Within PBEsol, MgZr₃C (space group #221) (remark: without LO-TO splitting) is found to have a top optical phonon of 580 cm⁻¹.
La₆GePb₂ (space group #38) was studied in SevenNet-0 (machine-learned potential) (remark: doubtful), where its energy of formation equals -0.6 eV per atom.
Hg₇S₆Te (space group #166) was studied in PET-MAD-S 1.6 (machine-learned potential), where its lowest optical phonon at the zone centre (negative if imaginary) equals -141.1 cm⁻¹.
Pd2Au3AgIn3 (space group P-62m) was studied in r2SCAN (remark: doubtful), where its density of states within about 0.2 eV of the Fermi level equals 0.320 states/eV per atom.